substitutional chlorine impurity (Cl_O) in amorphous InGaZnO4, charge +1, as a chloride ion, with Cl bonded to Ga at 2.25 Å, Zn at 2.64 Å, Zn at 2.68 Å, In at 2.71 Å; r²SCAN (remark: a learned potential made the glass); highest harmonic wavenumber of the defect with the host atoms frozen 302 cm-1; AIM charge q(Cl) of that atom -0.65 e